Calculations on AgBaCuGeSn (space group Imm2, No. 44) with DFT-PBEsol yield a volume of 22.7 Å³/atom.

Calculations on chalcopyrite MgSiP2 (space group I-42d) (-1% uniaxial strain along [110]) with DFT-r2SCAN yield a static dielectric constant of 10.0.